According to r²SCAN+rVV10, the reaction HfCp2Me2 → Hf(C5H5)2Me* + Me* (HfCp2Me2 = bis(cyclopentadienyl)dimethylhafnium) at a full inhibitor layer of pyridine (bound by pyridine → C5H4N* + ½ H2; 4.7 per nm²) on clean W(110) (1.48 nm² cell) (remark: the reference layer relaxed to a lower form) has a Bader charge of the reacting W atom at the transition state of 0.14 e, a Bader charge of the reacting Hf atom at the transition state of 2.11 e and a Bader charge of the reacting C atom at the transition state of -0.35 e.